r²SCAN gives Lu₄Hf₃O₁₂ (P1̄) a shear modulus of 83 GPa and a Young's modulus of 217 GPa.
r²SCAN gives Co₂GeP (P2₁/c) a shear modulus of 119 GPa and a Young's modulus of 295 GPa.
r²SCAN predicts that orthorhombic lanthanum yttriate has a shear modulus of 65 GPa and a Young's modulus of 170 GPa.
r2SCAN+rVV10 predicts that InGaSeS₂ (Cmc2₁) has a shear modulus of 21 GPa and a Young's modulus of 54 GPa.